First-principles data

With LC-ωPBE-D3(BJ)/SMD//B3LYP-D4, we obtain for the aqueous cleavage of the Sn-O bond of Sn(CH3)(OH)2-OSn(OH)2CH3 (a cluster model of a tin-oxo resist) by acid hydrolysis with H3O⁺ (3 additional explicit water molecules, 1 M etchant, hydrolysis) (remark: this method missed its lab check; rough, as its top isn't a saddle; the metal has fewer neighbors than in many solids, so may react far more easily than its film; the metal may hold too few waters; ωB97M-V's barriers on metals are below measured ones; forms with a further bridge, which can be much lower, were left out) an activation free energy at 25 °C (largest rise from the reactants or any earlier minimum) of 12.5 kJ mol⁻¹ and a base-10 logarithm of the per-bond Eyring rate in s⁻¹ at 25 °C and an etchant concentration of 1 mol L⁻¹ of 10.6.

With r²SCAN-D4/SMD//B3LYP-D4, we obtain for the aqueous oxidation of the Si-H bond of SiH-H on an edge of a ten-atom cage cut from silicon and capped with H, as on a (100) face (a cluster model of silicon) by H2O2 (3 further explicit waters, etchant at 1 mol/L, multistep oxidation) (remark: this method missed its lab check) an activation free energy at 25 °C (largest rise from the reactants or any earlier minimum) of 94.2 kJ mol⁻¹ and a base-10 logarithm of the per-bond Eyring rate in s⁻¹ at 25 °C and an etchant concentration of 1 mol L⁻¹ of -3.7.

With ωB97M-V/C-PCM//B3LYP-D4, we obtain for the aqueous oxidation of the Ge-Sn bond of Ge(OH)3-SnH3 (a cluster model of GeSn) by H2O2 (3 further explicit waters, etchant at 1 mol/L, an alternative to the lowest path found, multistep oxidation) (remark: this method missed its lab check) an activation free energy at 25 °C (largest rise from the reactants or any earlier minimum) of 113.9 kJ mol⁻¹.

Calculations on the aqueous cleavage of the Si-Si bond of Si(OH)-Si under the dimer of a nine-atom cage cut from Si(100) and capped with H (a cluster model of silicon) by OH⁻ (3 further explicit waters, etchant at 1 mol/L, associative path) with LC-ωPBE-D3(BJ)/SMD//B3LYP-D4 (remark: this method missed its lab check) yield an activation free energy at 25 °C (largest rise from the reactants or any earlier minimum) of 54.3 kJ mol⁻¹ and a base-10 logarithm of the per-bond Eyring rate in s⁻¹ at 25 °C and an etchant concentration of 1 mol L⁻¹ of 3.3.